Calculated properties

* SrScGa4 in P6/mmm, No. 191: r2SCAN average volume per atom 21.9 Å³/atom
* CsVSe2S in P-1, No. 2: r2SCAN+rVV10 average volume per atom 28.6 Å³/atom
* Cs2Pb(SO4)2 in R-3m: r2SCAN average volume per atom 16.8 Å³/atom
* Ca2CrO4 in C2, No. 5: r2SCAN+U average volume per atom 11.7 Å³/atom
* CuTaF6 in I4/m, No. 87: r2SCAN average volume per atom 16.1 Å³/atom
* SrRhPdBi2 in P21/m: r2SCAN+rVV10 average volume per atom 24.6 Å³/atom
* GdAuOSe in Cmme: r2SCAN average volume per atom 19.2 Å³/atom
* CuPdBr4 in C2/m, No. 12: r2SCAN+rVV10 average volume per atom 26.4 Å³/atom